PySCF (B3LYP, small basis) predicts that HF with trifluoroacetic acid, 120 °C, 20000 Pa (remark: the pressure is the additive's, beside 1,000 Pa of HF) has a helper-assisted transition-state energy on nitride of -0.44 eV, an additive's share of the nitride etching rate of 1, a transition-state energy E_TS for the additive-assisted reaction on oxide of 0.11 eV, a log10 etch rate (nitride, nm/min) of 0.42 and a common logarithm of the selectivity for the nitride of 6.67.